DFT results

* reconstructed α-cristobalite SiO2(101) bearing NH2, after adsorption of 2.5 HCl/nm², reaction HCl(g) → HCl(surface, split or whole), A = 1.63 nm² per surface cell: RPBE//r2SCAN+rVV10 (remark: not checked against measurements; the surface is metastable, as it has a lower form) average ΔE of reaction over the coverage range from zero to the present coverage -0.64 eV, mean energy change of the reaction on going from 1.2 nm⁻² to this coverage -0.75 eV
* initially clean Si(100)-p(2×2) with buckled dimers after adsorption of 6.8 N atoms per nm², reaction N(g) → N(surface), A = 1.18 nm² per surface cell: rev-vdW-DF2//r2SCAN+rVV10 (remark: r2SCAN+rVV10 missed its lab check on metals; a rebuilt layer, which a real surface needn't reach) average ΔE of reaction over the coverage range from zero to the present coverage -6.38 eV